Calculated properties

Formula & Case & Theory & Remark & W 4f7/2 binding energy (referenced to the Fermi level, calibrated to one measured line) [eV] & XPS chemical shift of W 4f7/2 from the substrate component [eV] & Initial-state component of the W 4f7/2 binding energy shift with respect to the substrate line [eV] & Relaxation contribution to the W 4f7/2 chemical shift with respect to the substrate peak [eV] \\
\hline
bare W(110) & surface W atom (bonded to 10 W, and to Al of the adsorbate; level with the adsorbate-free surface's top heavy atom; W-W 2.69 to 3.17 Å, W-adsorbate Al 3.14 Å) beside the adsorbed product of the step AlCl3 → AlCl2* + Cl*, coverage 0.88 per nm² & r²SCAN ΔSCF on r²SCAN+rVV10 geometries & its lab check passed, but had no case like this; the product may have lower forms & 31.22 & -0.17 & -0.02 & -0.15 \\